First-principles data

Crystal, Space group, Theory, Lowest polar phonon frequency [cm^-1]
monoclinic Ca2Ni(OH)6, P21/c, derived from displacements and Berry phases for the dielectric response (r2SCAN+U), 123
monoclinic Mn5O8, C2/m, derived from displacements and Berry phases for the dielectric response (r2SCAN), 179
monoclinic CuNiO2, C2/m, derived from displacements and Berry phases for the dielectric response (r2SCAN+U), 147
rhombohedral AlVO3, R-3, derived from displacements and Berry phases for the dielectric response (r2SCAN+U), 290
orthorhombic YMoO3, Pnma, derived from displacements and Berry phases for the dielectric response (r2SCAN+U+rVV10), 111
MgVO3, Cmcm, derived from displacements and Berry phases for the dielectric response (r2SCAN+U), 160
triclinic Gd3CuO6, P-1, derived from displacements and Berry phases for the dielectric response (r2SCAN+U), 73
monoclinic CuGeO3 (copper germanate), P21/c, derived from displacements and Berry phases for the dielectric response (r2SCAN+U), 107
tetragonal Ba2CuTeO6, I4/mmm, derived from displacements and Berry phases for the dielectric response (r2SCAN+U), 128
trirutile cobalt antimonate, -, derived from displacements and Berry phases for the dielectric response (r2SCAN+U), 213
tetragonal Mn3Ta2O8, I41/a, derived from displacements and Berry phases for the dielectric response (r2SCAN+U), 37
monoclinic Gd2W2O9, P21/c, derived from displacements and Berry phases for the dielectric response (r2SCAN+U), 73